Simulation summary

| Formula | Space group | Functional | Result | measured |
|---|---|---|---|---|
| I2 La1 Li1 O1 | P4/nmm | r²SCAN+D4 | density 4.91 g/cm³; energy above competing phases 41 meV/atom | - |
| Mg1 O1 Sc3 | Pm$\bar{3}$m | r2SCAN | density 3.24 g/cm³; energy above competing phases -23 meV/atom; cohesive energy 4.65 eV/atom; states at Fermi level 0.52 per eV per atom | - |
| Cs2 Hg1 S1 | P3m1 | r²SCAN+rVV10 | density 4.35 g/cm³; cohesive energy 2.15 eV/atom | - |
| As2 Pd2 Sr1 | P4/mmm | r²SCAN+rVV10 | density 7.52 g/cm³; energy above competing phases 20 meV/atom; cohesive energy 4.22 eV/atom; states at Fermi level 0.26 per eV per atom | - |
| mercurous oxide | P$\bar{1}$ | rev-vdW-DF2 | density 11.72 g/cm³ | - |
| Pt4 S3 Se1 | P$\bar{4}$m2 | r2SCAN | density 10.23 g/cm³; energy above competing phases 10 meV/atom | - |
| As1 Na1 Te2 | Cc | r²SCAN+rVV10 | density 4.70 g/cm³; energy above competing phases 28 meV/atom; cohesive energy 2.72 eV/atom | - |
| ScMgIr2 | Fm-3m | r2SCAN | density 12.03 g/cm³; cohesive energy 5.76 eV/atom; states at Fermi level 0.398 per eV per atom | - |
| mercury(II) orthoborate | R$\bar{3}$c | PBEsol | density 7.73 g/cm³ | - |
| magnesium silicide | Fm$\bar{3}$m | r2SCAN | density 2.00 g/cm³; energy above competing phases -177 meV/atom | density 1.9 g/cm³ |
| Cd3 Sb2 Se6 | I$\bar{4}$3m | r²SCAN+rVV10 | density 5.00 g/cm³; energy above competing phases 32 meV/atom; cohesive energy 2.84 eV/atom | - |
| Y2ReOs2Al | C2/m | r2SCAN | density 11.70 g/cm³; energy above competing phases 36 meV/atom; cohesive energy 6.33 eV/atom; states at Fermi level 0.64 per eV per atom | - |
| Ca1 Cd2 N2 | P$\bar{3}$m1 | r2SCAN | density 6.33 g/cm³; states at Fermi level 0.005 per eV per atom | - |
| cesium hexafluorozirconate | P$\bar{3}$m1 | r²SCAN+rVV10 | density 4.60 g/cm³; energy above competing phases -58 meV/atom; cohesive energy 5.17 eV/atom | - |
| Li1 Zn2 | I4/mmm | r2SCAN | density 5.51 g/cm³; cohesive energy 1.65 eV/atom; states at Fermi level 0.227 per eV per atom | - |
| Be2 Ge1 Ta2 | P4/mbm | r2SCAN | density 11.60 g/cm³; cohesive energy 5.65 eV/atom; states at Fermi level 0.515 per eV per atom | - |
| Li11Si6As5Te22 | C2 | r²SCAN+rVV10 | density 4.58 g/cm³; energy above competing phases 76 meV/atom; cohesive energy 3.07 eV/atom | - |
| indium oxyiodide | Pmmn | rev-vdW-DF2 | density 5.81 g/cm³; energy above competing phases 32 meV/atom | - |
| RhAs2 | Pa-3 | PBEsol | density 8.12 g/cm³; states at Fermi level 0.85 per eV per atom | RhAs2 (CoSb2 type, P21/c): density 8.09 g/cm³ (pycnometry) |
| Cs2 Hf1 P2 | Ibam | r²SCAN+rVV10 | density 4.59 g/cm³; energy above competing phases -18 meV/atom; cohesive energy 3.94 eV/atom | - |
| Li2 Pb2 Te3 | R$\bar{3}$m | r2SCAN | density 6.42 g/cm³; energy above competing phases 10 meV/atom; cohesive energy 3.02 eV/atom | - |
| As2 Cu4 K1 | R$\bar{3}$m | r²SCAN+rVV10 | density 6.01 g/cm³; energy above competing phases -15 meV/atom; cohesive energy 3.59 eV/atom; states at Fermi level 0.28 per eV per atom | - |
| alpha-TiNBr | Pmmn | r²SCAN+D4 | density 4.25 g/cm³ | - |
| B6 Be2 Co1 Lu2 | Cmmm | r2SCAN | density 7.78 g/cm³; energy above competing phases 37 meV/atom; cohesive energy 5.82 eV/atom; states at Fermi level 0.21 per eV per atom | - |
| B6 Cd4 O13 | I$\bar{4}$3m | r2SCAN | density 5.04 g/cm³; energy above competing phases 24 meV/atom; cohesive energy 5.56 eV/atom | - |
| Cu2 Te4 Zn1 Zr1 | P$\bar{4}$2m | r2SCAN | density 5.82 g/cm³; energy above competing phases 47 meV/atom; cohesive energy 3.55 eV/atom | - |
| Ba1 Ca1 Ge1 | P6$_{3}$/mmc | PBE | density 4.07 g/cm³; energy above competing phases 108 meV/atom; cohesive energy 3.00 eV/atom; states at Fermi level 0.07 per eV per atom | - |
| Li2 Ni12 P7 | P$\bar{6}$ | r2SCAN | density 6.39 g/cm³; energy above competing phases -16 meV/atom; cohesive energy 4.55 eV/atom; states at Fermi level 0.52 per eV per atom | - |
| Rh3 Te2 | Cmcm | r2SCAN | density 10.39 g/cm³; cohesive energy 4.45 eV/atom; states at Fermi level 0.62 per eV per atom | - |
| Li2PdSn | Fm-3m | r2SCAN | density 6.54 g/cm³; energy above competing phases 144 meV/atom; cohesive energy 3.07 eV/atom; states at Fermi level 0.30 per eV per atom | - |
| Ba2PbZrO6 | R32 | r2SCAN | density 7.28 g/cm³; energy above competing phases -1 meV/atom; cohesive energy 5.72 eV/atom | - |
| thallium orthosilicate | I$\bar{4}$ | r2SCAN | density 7.56 g/cm³; cohesive energy 4.18 eV/atom | - |